Q: What does HSE06 on r2SCAN geometries give for an O atom (bonded to 3 In and 1 Zn; 3.79 Å from the defect) at an O vacancy holding two H (charge +2; as one H on metal and a hydroxyl; the missing O was bonded to 1 In, 1 Ga and 1 Zn; nearest metals Zn at 1.9 Å, In at 2.1 Å, Ga at 2.7 Å, Zn at 3.4 Å and Zn at 3.4 Å) in low-density amorphous InGaZnO₄ (5.53 g/cm³) (remark: such values missed their lab check; a learned potential made the glass)?
A: The ¹⁷O C_Q is 2.45 MHz.